Simulation summary

With ωB97M-V//ωB97X-D3(BJ), we obtain for the gas-phase reaction between SiCl(CH3)3 and SiH2 yielding the insertion product CH3SiH2SiCl(CH3)CH3 a reaction enthalpy ΔHr (298 K) of -202.0 kJ/mol, a reaction Gibbs free energy (T = 100 °C, p = 1 bar) of -149.7 kJ/mol, a reaction Gibbs free energy (T = 200 °C, p = 1 bar) of -134.9 kJ/mol, a reaction Gibbs free energy (T = 300 °C, p = 1 bar) of -120.1 kJ/mol and a reaction Gibbs free energy (T = 400 °C, p = 1 bar) of -105.3 kJ/mol.
Calculations on the gas-phase dissociative ionization e⁻ + RhMe(CO) → Rh(CO)⁺ + CH3 + 2 e⁻ with CCSD(T)//ωB97X-D3(BJ) (remark: not checked against measurements; a large triples correction) yield a thermochemical threshold at 0 K of 10.26 eV.
With ωB97M-V/C-PCM//B3LYP-D4, we obtain for the solution reaction H2O + Si(OH)3(CH2Si(OH)3) → Si(OH)3(CH3) + Si(OH)4 (solvent: water) (1 molar in pure water, molecules treated as undissociated, explicit solvent omitted) (remark: checked against only a few measurements) a ΔG_rxn at 25 °C of -95.8 kJ/mol.
Calculations on the reaction CHC* + O* → C2* + OH* on Mo(110) with harmonic transition-state theory on optB88-vdW//rev-vdW-DF2 (remark: the same calculation in rev-vdW-DF2 missed its lab check on barriers) yield a log10 k_fwd (s⁻¹ per site, unit coverages) at 200 °C of -4.5, a log10 k_fwd (s⁻¹ per site, unit coverages) at 300 °C of -1.4, a log10 k_fwd (s⁻¹ per site, unit coverages) at 400 °C of 0.8 and a log10 of the reverse rate constant in s⁻¹ at 300 °C, per site at unit coverages of 7.1.
Calculations on an O atom (bonded to 1 In, 1 Ga and 1 Zn at 1.85 to 2.08 Å) (the lower in coupling of 2 such) in amorphous In-Ga-Zn oxide (In:Ga:Zn = 1:3:2) (defect-free, quenched sample 4) with r2SCAN with semicore states (remark: such values missed their lab check; a learned potential made the glass) yield an electric quadrupole coupling constant C_Q of the O-17 nucleus of 4.12 MHz.
With r2SCAN+rVV10, we obtain for a surface O atom (bonded to Hf, and to Hf of the adsorbate; accepting an H bond from O; level with the adsorbate-free surface's top heavy atom) beside the adsorbed product of the step O-H* + Hf(MeCp)2Me(OMe) → O-Hf(MeCp)Me(OMe)* + MeCpH on hydroxylated m-HfO2(-111) with terminal and bridging OH coverages of 2.3 and 2.3 nm⁻² (surface coverage 0.76 nm⁻²) (remark: the product may have lower forms) a length of the O–Hf bond of 2.01 Å, a substrate–adsorbate bond distance d(O–Hf) of 1.94 Å and a H···A hydrogen-bond length (accepted from O) of 1.83 Å.
With r2SCAN+rVV10, we obtain for Mg and Ta co-doped wurtzite AlN (25% and 12.5% of cation sites, respectively) ((0001)-oriented film at +3% biaxial strain, single Al30Mg12Ta6N48 special quasirandom structure, monodomain) (remark: not checked against measurements) a C11 of 275 GPa, a C12 of 107 GPa, a C13 of 115 GPa, a C33 of 131 GPa and a C44 of 112 GPa.
Calculations on Ir(EtCp)(chd) adsorbed on Ir(111) precovered with 5.0 O per nm² (1.61 nm² cell, chd: 1,3-cyclohexadiene) with rev-vdW-DF2 (remark: an adsorbed state may be short-lived) yield a net charge of the adsorbed species by Bader analysis of 0.46 e, a change in surface work function after adsorption of -1.59 eV and a highest unscaled harmonic adsorbate frequency ω_max of 3153 cm^-1.
Calculations on calcium hopping between interstitial positions in Si (path: the lowest for long-range travel, charge +2) with HSE06 (remark: the same calculation in r2SCAN missed its lab check) yield a migration volume ΔVm = ∂Em/∂P of 3.5 Å^3, a strain derivative of the migration barrier for biaxial strain in the (001) plane (tensile positive) of -27 meV/%, a (∂Em/∂ε)_min over orientations, uniaxial stress along [110], tension positive of -74 meV/% and a (∂Em/∂ε)_max over orientations, uniaxial stress along [110], tension positive of 49 meV/%.
Calculations on an O vacancy near the interface of amorphous HfO2 on amorphous In3GaZn2O8 (2.9 Å into the amorphous In3GaZn2O8 from interface 1, at a site bonded to 2 Ga + 2 In) with HISS (remark: one site in one model; includes a wider rearrangement of the stack; not converged with the cell's size; a charge may be bound only by the small cell; a lower structure may be missing; the same calculation in HSE06 missed its lab check) yield a Hubbard U of the defect level, U_eff, with q = +1 as the middle charge state of -0.42 eV.
Calculations on Hf0.5Zr0.5O2 (polar orthorhombic, Pca2_1) co-doped with La on 6.25% and Si on 3.12% of cation sites, with charge-compensating vacancies on 1.56% of the O sublattice (stress-free, Zr15Hf14La2SiO63 SQS supercell, one configuration) with PBEsol (remark: not checked against measurements) yield a unit-cell edge length a of 5.263 Å, a unit-cell dimension along the b axis of 5.068 Å and a unit-cell dimension along the c axis of 5.123 Å.
With rev-vdW-DF2, we obtain for adsorbed CO on Al-terminated Al3Ta(110) an adsorption-induced change in zero-point energy of 0.06 eV, a net charge of the adsorbed species by Bader analysis of -0.73 e, a work function shift on adsorption at 1 adsorbate per 1.4 nm² of 0.20 eV and a highest unscaled harmonic adsorbate frequency ω_max of 1808 cm^-1.